DFT results

RbAlHf2S4O2 (Cmmm); SevenNet-l3i5+D3(BJ) (machine-learned potential) (remark: doubtful: the cell and its end members may not have kept one structure); energy of mixing from RbAlHf2O6 and RbAlHf2S6 in the P4/mmm structure 18.23 meV/atom